Cu in No. 225, jump of one matrix copper atom into an adjacent vacant copper site, jump distance 2.53 Å, fractional displacement (0, 0.5, 0.5); r²SCAN (remark: not checked against measurements); migration barrier 0.77 eV
Nb in No. 229, vacancy-mediated jump of one Pt solute atom into an adjacent vacant Nb site, jump distance 2.86 Å, fractional displacement (0.5, 0.5, 0.5); RPBE (remark: not checked against measurements); migration barrier 1.24 eV